Simulation summary

When Bi on the Te site (next to 2 Re and 1 Sn) in Re3SnS4Te4 (R3m) (1 out of 16) is calculated with r²SCAN, the density of states within about 0.4 eV of the Fermi level is 0.406 states/eV per atom. We ran r2SCAN+rVV10 on germanium monosulfide (Amm2) and found that its density of states within about 0.4 eV of the Fermi level is 0.067 states/eV per atom. We ran vdW-DF-C09 on Tl on the In site (next to 4 In and 2 Se) in indium(I) selenide (C2/m) (1 out of 16) and found that its density of states within about 0.4 eV of the Fermi level is 0.180 states/eV per atom. We ran HSE06 on Ta on the Hf site (4-fold site) in Hf6PdAs2 (P31m) (1 out of 18) and found that its density of states within about 0.4 eV of the Fermi level is 0.439 states/eV per atom. When a neutral In-on-As antisite in In3As2Sb (P-3m1) (24-atom cell) is calculated with HISS, the density of states within about 0.4 eV of the Fermi level is 0.375 states/eV per atom. We ran r²SCAN on Hf on the Zr site in Zr2FePt9 (P4/mmm) (1 out of 4) (remark: not the ground state) and found that its density of states within about 0.4 eV of the Fermi level is 0.478 states/eV per atom, its spin polarisation near the Fermi level is -25.36 %, its net spin moment of the cell is 10.25 μB and its largest spin moment on one atom is 3.709 μB. We ran HSE06 on Sn substituting for In (site 1 of 2) in Au2In2BiSb (P-4m2) (12.5% Sn) and found that its density of states within about 0.4 eV of the Fermi level is 0.340 states/eV per atom. We ran r2SCAN+SOC on a neutral vacant Mo site in V3Mo3Sn2 (R32) (32-atom host supercell) and found that its density of states within about 0.4 eV of the Fermi level is 0.694 states/eV per atom.